Calculated properties

HgCdSe2 in P63mc (on the lattice of HgZnSe2) was studied in HSE06 hybrid DFT, where its computed direct gap Eg,dir equals 0.814 eV. Within GW (G0W0 from PBE), AuRbSe in Cmcm is found to have a computed direct gap Eg,dir of 3.140 eV. Within HSE06@PBE, ZnCdSeTe in P3m1 (uniaxial ε_[112̄0] = +1.6%, ε⊥ = 0) is found to have a computed direct gap Eg,dir of 1.486 eV. Within HSE06@PBE, ZnMg₅O₆ in P31m ((101̄0) biaxial strain, ε = +2%) is found to have a computed direct gap Eg,dir of 4.665 eV.